According to DFT (PBEsol), the band of the O-C stretch of CH3 bonded to O (the lower in wavenumber of 2 such; one mode per cell) at the reacting site after the step O-Hf(OMe)3* + H2O → O-Hf(OH)(OMe)2* + MeOH (earlier: Hf(OMe)4 monomer binds at O-H and loses OMe as MeOH) on α-cristobalite SiO2(101) with 4.9 single silanols per nm² (1.6 nm² cell) (remark: not checked against measurements; the product may have lower forms) has a surface-normal component of the infrared intensity per cell of 11 km/mol. At the r²SCAN+rVV10 level, the band of the rock of CH3 bonded to N (the lower in wavenumber of 2 such; one mode per cell) at the reacting site after the step N-Hf(NH2)(NEtMe)2* + NH3 → N-Hf(NH2)2(NEtMe)* + HNEtMe (earlier: Hf(NEtMe)4 binds at N-H and loses NEtMe as HNEtMe, then NH3 replaces the grafted group's NEtMe with NH2, releasing HNEtMe) on β-Si₃N₄(0001) surface terminated with 6.0 NH₂ and 6.0 NH per nm² (cell area 1.5 nm²) (remark: not checked against measurements; the product may have lower forms) shows a surface-normal component of the infrared intensity per cell of 0.1 km/mol. According to DFT (PBEsol), the band of the bend of OH bonded to Si (mixed with the Si-O stretch of OH bonded to Si; 2 modes per cell) at the reacting site before the step O-H* + Hf(NEtMe)4 → O-Hf(NEtMe)3* + HNEtMe on Si(100)-(2×1), with one OH and one H on each dimer, and every OH on the same side of the row (1.2 nm² cell) (remark: not checked against measurements; rough, from few k-points) has an IR intensity per cell summed over both in-plane directions of 220 km/mol. According to DFT (PBEsol), the band of the rock of CH3 bonded to Si (the 2nd highest in wavenumber of 3 such; 2 modes per cell) at the reacting site before the step O-SiMe3* + ZnEt2 → O-ZnEt* + SiMe3Et (earlier: SiMe3(NMe2) binds at O-H and loses NMe2 as HNMe2) on hydroxylated alpha-Al₂O₃ (0001) carrying 15.3 × 10¹⁴ bridging OH/cm² (cell area 1.4 nm²) (remark: not checked against measurements) has a surface-normal component of the infrared intensity per cell of 2.0 km/mol.